When an N atom (in C2H6N; bonded to 2 C, and to Ti of the surface) of the adsorbed product of the step ZrCp(NMe2)3 → Zr(C5H5)(NMe2)2* + NMe2* on bare TiN(100) surface (coverage 0.86 per nm²) is calculated with PBEsol ΔSCF on r2SCAN+rVV10 geometries (remark: its lab check passed, but had no case like this; the program warned about the relaxation's electronic state; the product may have lower forms; the hole is probably overscreened in this small cell), the BE(N 1s) relative to the Fermi edge with single-line experimental calibration is 398.03 eV and the ΔBE(N 1s) vs. the substrate peak is 0.60 eV.